amorphous InGaZnO4, Zn atom (bonded to 4 O; to 5 O without the defect; 2.14 Å from the defect) at an O vacancy (charge +2; the missing O was bonded to 1 In, 1 Ga and 1 Zn; nearest metals Ga at 2.1 Å, Zn at 2.1 Å, In at 2.5 Å, Ga at 3.0 Å and Zn at 3.4 Å) by LAK on r2SCAN geometries (remark: such values missed their lab check; a learned potential made the glass) → QCC C_Q for Zn-67 -23.8 MHz